Calculated properties

- Nb4Sr4BaO15 (P3m1): DFT (PBEsol) (remark: doubtful: the cell and its end members may not have kept one structure) energy of mixing from Ba5Nb4O15 and Sr5Nb4O15 in the P-3m1 structure -0.918 meV/atom